Within DFT-PBEsol, interstitial B at the coincidence interface of B20 CoSi(001) with O-terminated α-quartz SiO2(0001) (one solute per 1.54 nm² of interface, lattice-matched at 8:7 surface cells with a 0° twist, mismatch strain of 2.9% and 1.8% taken up by SiO2) (remark: the same calculation in r2SCAN missed its lab check; an idealized interface, with no sites tried inside the SiO2; the partner has distorted; the host has moments that may be an artifact; the interface was relaxed in a higher electronic state; the conductor would break within itself first; the fracture surfaces are metastable; the bare oxygen-rich face may have a lower form) is found to have an effect of solute on work of separation, per solute atom, Rice-Wang (positive = cohesion-enhancing, negative = embrittling), CoSi-side fracture surface carrying the solute of 0.72 eV.
Within DFT-PBEsol, titanium at the (20-21)[1-210] symmetric tilt grain boundary in hcp ruthenium (A = 0.72 nm² per solute) (remark: only its sign in r2SCAN was checked against measurements) is found to have a Rice-Wang embrittlement energy per solute atom, signed negative for embrittlers and positive for cohesion enhancers, solute at its lowest-energy site on either fracture surface of -0.14 eV.